According to DFT-r2SCAN, Sc substituting for As (6-fold site) in α-As2Te3 (C2/m) (1 in 12) has a calculated maximum bandgap in the neighbourhood of the Fermi energy of 0.665 eV and a calculated E_LUMO − E_HOMO of 0.665 eV. In experiments on undoped As2Te3 (monoclinic, C2/m), the band gap is 1.0 eV (0 K). According to PET-OMat-S (machine-learned potential), the (110) facet of TiV2Cr (P4/mmm) (6.2 Å thick film) has an E_surf of 2.24 J m-2. At the DFT-HSE06 level, KAsSeO6 (P312) shows a calculated smallest valence-to-conduction band gap at the same k-point of 5.180 eV. At the DFT-PBEsol level, MgCdHg3Te5 (Imm2) shows a B_0 of 40 GPa. At the BEEF-vdW level, a substitutional gallium impurity at the aluminum site (site 5 of 5) in CoPtNi3Al5 (P4mm) (1/20 substitution) (remark: doubtful: it includes the strain energy of another functional's geometry) shows a substitutional energy of 0.64 eV. According to DFT-HSE06, a neutral scandium vacancy in scheelite scandium vanadate (24-atom supercell, elemental reference states) (remark: doubtful: it includes the strain energy of another functional's geometry) has a formation energy E_f of 15.34 eV. According to r²SCAN+D3(BJ), the (11-20) facet of Ga5N2As2Sb (R3m) (3.7 Å thick film) has an ionization energy of 5.54 eV. At the DFT (LDA) level, the (010) facet of Sr3Au4Al2 (C2/m) (9.1 Å thick film) shows a work function φ of 2.91 eV. At the DFT-HSE06 level, a neutral oxygen vacancy (5-fold site) in Ca6GeO8 (Fm-3m) (supercell size: 30 atoms) shows a calculated maximum bandgap in the neighbourhood of the Fermi energy of 3.057 eV and a calculated E_LUMO − E_HOMO of 3.057 eV. According to DFT-PBEsol, a (001)-oriented film of Y2PtSi (film thickness ~7 Å, plane indexed on the ordered lattice, Lu replacing the outermost Y atoms) has an average nearest-neighbor distance of 2.737 Å, a thickness d from the bottommost to the topmost atom of 5.665 Å and a shortest interatomic distance between a substituted site and the remainder of the film of 2.709 Å. According to MS0, BaMgO2 (Pnma) (remark: doubtful: it includes the strain energy of another functional's geometry) has a formation energy of -2.75 eV atom⁻¹. At the DFT-r2SCAN level, Cu2B2S2TeSe (C2) shows a formation energy of -0.20 eV atom⁻¹. According to PET-MAD-S 1.6 (machine-learned potential), BaSr3Zn8Al2Sn6 (Fmm2) has a transverse elastic wave velocity in the polycrystal of 1.661 km s⁻¹ and a θ_D^el of 194.2 K. According to rVV10, a neutral Se vacancy in TaMoS3Se (R3m) (24-atom cell, from the pure elements) has a formation energy E_f of 2.81 eV. According to DFT-HSE06, silica (I-42d) has a calculated maximum bandgap in the neighbourhood of the Fermi energy of 7.713 eV and a calculated E_LUMO − E_HOMO of 7.713 eV. As measured, SiO2 (phase not stated) has a band gap of 9.0 eV (300 K). According to vdW-DF, a neutral Cu interstitial in ZnIrF6 (R-3) (32-atom cell) has a calculated maximum bandgap in the neighbourhood of the Fermi energy of 2.089 eV and a calculated E_LUMO − E_HOMO of 0.000 eV. At the DFT-HSE06 level, a substitutional chlorine impurity at the sulfur site in Ti7As2S2 (Imm2) (1/6 substitution) shows a density of states within about 0.4 eV of the Fermi energy of 0.428 states/eV per atom. At the DFT-PBEsol level, Cs3OsO4 (I4/mmm) shows a density of states within about 0.4 eV of the Fermi energy of 0.445 states/eV per atom, an electron spin polarization in an energy window around E_F of 62.44 % and a largest on-site spin moment of 0.421 μB. At the DFT-PBEsol level, ReFe (Pmma) shows an atomic volume of 12.2 Å³/atom. According to TM, the (11-20) facet of InSnBi (P3m1) (6.8 Å thick film) has a calculated electronic band gap of 0.00 eV. At the DFT-r2SCAN level, the (110) facet of Ti4RuCoCu2 (P4mm) (8.6 Å thick film) (remark: doubtful) shows a work function φ of 4.35 eV. At the MACE-MPA-0 (machine-learned potential) level, MgZr3Ru4 (C2/m) shows an atomic volume of 17.0 Å³/atom. At the DFT-PBEsol level, V3Ag2SbS6 (P-62m) shows a density of states within about 0.4 eV of the Fermi energy of 0.502 states/eV per atom. At the PET-MAD-S 1.6+D3(BJ) (machine-learned potential) level, a neutral selenium vacancy (site 1 of 9) in Ta2Sn3SSe9 (P1) (30-atom supercell, elemental reference states) shows a formation energy E_f of 2.20 eV.